Computed values

| Crystal | Symmetry | Theory | Result |
|---|---|---|---|
| Pd8Pt2Ga | C2/m, No. 12 | DFT-r2SCAN | n(Pd 4d) per atom summed over filled states 9.3; normalized first moment of the occupied Pd 4d projected density of states about EF -2.67 eV; n(Pt 5d) per atom summed over filled states 9.0; normalized first moment of the occupied Pt 5d projected density of states about EF -2.96 eV; n(Ga 4s) per atom summed over filled states 1.1; normalized first moment of the occupied Ga 4s projected density of states about EF -7.03 eV |
| TiP2 | I4/mcm, No. 140 | DFT-r2SCAN | n(Ti 3d) per atom summed over filled states 2.9; normalized first moment of the occupied Ti 3d projected density of states about EF -2.46 eV; n(P 3p) per atom summed over filled states 3.6; normalized first moment of the occupied P 3p projected density of states about EF -3.72 eV |
| Hf4RuZn3 | P4/mmm, No. 123 | DFT-r2SCAN | n(Hf 5d) per atom summed over filled states 3.4; normalized first moment of the occupied Hf 5d projected density of states about EF -2.33 eV; n(Ru 4d) per atom summed over filled states 7.3; normalized first moment of the occupied Ru 4d projected density of states about EF -3.08 eV; n(Zn 3d) per atom summed over filled states 9.9; normalized first moment of the occupied Zn 3d projected density of states about EF -7.52 eV |
| Y5Sc4Pt4 | I4/m | DFT-r2SCAN | n(Y 4d) per atom summed over filled states 2.0; normalized first moment of the occupied Y 4d projected density of states about EF -1.85 eV; n(Sc 3d) per atom summed over filled states 1.8; normalized first moment of the occupied Sc 3d projected density of states about EF -1.67 eV; n(Pt 5d) per atom summed over filled states 9.0; normalized first moment of the occupied Pt 5d projected density of states about EF -3.63 eV |
| Co2ZrGa Heusler alloy | - | DFT-r2SCAN | n(Ga 4p) per atom summed over filled states 2.6; normalized first moment of the occupied Ga 4p projected density of states about EF -3.40 eV |
| TlTeF5 | Pnma, No. 62 | r2SCAN+rVV10 | n(Te 5p) per atom summed over filled states 1.5; VBM-referenced center of mass of the occupied Te 5p partial DOS -4.84 eV; n(F 2p) per atom summed over filled states 5.6; VBM-referenced center of mass of the occupied F 2p partial DOS -3.37 eV |
| Fr2NaBiI6 | Fm-3m, No. 225 | r2SCAN+rVV10 | n(Bi 6s) per atom summed over filled states 2.0; VBM-referenced center of mass of the occupied Bi 6s partial DOS -9.98 eV; n(Bi 6p) per atom summed over filled states 2.3; n(I 5p) per atom summed over filled states 5.5; VBM-referenced center of mass of the occupied I 5p partial DOS -1.05 eV |
| La2Ir2Sn | Immm, No. 71 | DFT-r2SCAN | n(Sn 5s) per atom summed over filled states 1.3; normalized first moment of the occupied Sn 5s projected density of states about EF -7.84 eV; n(Sn 5p) per atom summed over filled states 2.7; normalized first moment of the occupied Sn 5p projected density of states about EF -2.78 eV |